the Cu-decorated Σ9 (114)[11̄0] symmetric tilt grain boundary in bcc W (substitutional at W site, 1.17 solute atoms/nm²) was studied in LAK + Landauer transport (remark: the same calculation in r2SCAN missed its lab check on pure metals' clean boundaries; the functionals differ widely on the added resistance; may not be converged), where its additional specific resistance due to the solute equals 0.070 fΩ m², its specific resistance equals 1.61 fΩ m², its mean electron reflectivity equals 55.2 % and its G/A (Landauer) equals 0.3431 ×10¹⁵ S/m².

Within r2SCAN + Landauer transport, S at the Σ9 (114)[1-10] symmetric tilt grain boundary in fcc Ir (interstitial, 0.8 solute atoms per nm²) (remark: this method missed its lab check on pure metals' clean boundaries; a lower structure may exist; may not be converged) is found to have an additional specific resistance due to the solute of 0.031 fΩ m², a specific resistance of 0.581 fΩ m², a mean electron reflectivity of 54.3 % and a G/A (Landauer) of 0.9345 ×10¹⁵ S/m².